DFT results

wurtzite AlN(0001) thin-film capacitor with its top and bottom Ir(110) electrodes shorted together, 8 cation layers thick, fcc Ir strained to match the film, abrupt interfaces, single domain by r2SCAN+rVV10 (remark: not checked against measurements) => min. principal electrode strain for lattice matching to the film (tensile > 0) -1.3 %, maximum principal strain of the electrode matched to the film (tensile positive) 0.8 %
short-circuited metal-ferroelectric-metal capacitor of P4mm BaTiO3(001) with SrO-terminated SrRuO3(001) as the metal, 17 cation-containing layers, TiO2 facing the electrodes, film at -2% equibiaxial strain, cubic SrRuO3 perovskite strained into registry with it, atomically abrupt, monodomain by r2SCAN+rVV10 (remark: not checked against measurements) => min. principal electrode strain for lattice matching to the film (tensile > 0) -0.9 %, maximum principal strain of the electrode matched to the film (tensile positive) -0.9 %